Simulation summary

As4 Ba4 Si1 (P4̄3n, no. 218)
functional: r2SCAN+rVV10
formation energy: -1.24 eV/atom

Bi2 Sn1 Sr2 (Immm, no. 71)
functional: r2SCAN+rVV10
width of the hyperbolic range of photon energy: 0.60 eV
chroma C*: 2
lightness L*: 76.8
redness a*: 1
yellowness b*: -2
least plasma energy over polarisations: 1.95 eV